Computed values

Ba2HgO3 in R-3m by MACE-MPA-0 (machine-learned potential) → incompressibility 57 GPa